crystal  symmetry  system  method  remark  result
Mo3Ta  P4/nmm, #129  (101) slab, 9.2 Å thick layer  r²SCAN  -  N(E) within ~0.2 eV of E_F 0.765 states/eV per atom
SrAu2SnSe3S  P1  -  PET-MAD-S 1.6 (machine-learned potential)  doubtful: the cell and its end members may not have kept one structure  formation energy referenced to the I222 phases of SrAu2SnSe4 and SrAu2SnS4 0.086 meV atom⁻¹
PdRb2O2  Immm, #71  F_O defect, 1 of 14 replaced  SevenNet-0+D3(BJ) (machine-learned potential)  -  substitution energy -1.28 eV
Pt4HfSe9Te  P3m1, #156  v_Se× defect (site 6 of 9), 45-atom supercell  r²SCAN+D3(BJ)  -  mean outward NN displacement Δr around the defect 0.014 Å; max. displacement of host atoms 0.137 Å
Ge2Si  P-3m1, #164  v_Ge× defect (next to 3 Ge and 1 Si), 24-atom supercell  r²SCAN  -  total magnetization of the cell 0.000 μ_B; maximum local spin moment 0.074 μ_B
AlInZr2  Pmmm, #47  (110) slab, 5.0 Å thick layer  r²SCAN  -  N(E) within ~0.2 eV of E_F 1.167 states/eV per atom
EuCd2Sb2  P-3m1  (0001) surface, 14.9 Å film  r²SCAN  -  surface energy per unit area 0.40 J/m^2
IrCu  Fddd  -  PET-OMat-S (machine-learned potential)  -  elastic stiffness coefficient c44 123.6 GPa; VRH Poisson's ratio 0.338; longitudinal sound speed in the polycrystalline material 4.652 km/s; polycrystalline shear wave velocity 2.300 km/s; θ_D from the mean sound velocity 324.5 K